{"formula": "cubic Cl6MoTl", "sg": "Fm-3m", "xc": "r2SCAN", "density of states N(E) averaged over approximately EF ± 0.2 eV [states/eV per atom]": 0.977, "spin polarisation near the Fermi level [%]": 100, "largest atomic spin magnetic moment [Bohr magnetons]": 0.924}